Calculations on the band of the rock of GeH3 bonded to Si (mixed with the motion of the slab's own bonds; 2 modes per cell) at the reacting site after the step GeH4(g) → GeH3* + H* (at the two atoms of one dimer (bare Si and bare Si)) on adsorbate-free Si(001)-(2x1) (2.4 nm² cell) with rev-vdW-DF2 (remark: not checked against measurements; the product may have lower forms) yield an infrared intensity (per cell, field normal to the surface) of 1.5 km/mol. Calculations on the band of the bend of OH bonded to Si (mixed with the Si-O stretch of OH bonded to Si; motion of the slab's own bonds; the lower in wavenumber of 2 such; one mode per cell) at the reacting site before the step O-H* + SiHCl3 → O-SiHCl2* + HCl on amorphous SiO2 with 4.1 OH per nm² (1.5 nm² cell) with DFT-PBEsol (remark: not checked against measurements; one small patch, and a learned potential made the glass; less sure, as it couples to atoms that were held) yield an infrared intensity (per cell, field normal to the surface) of 21 km/mol.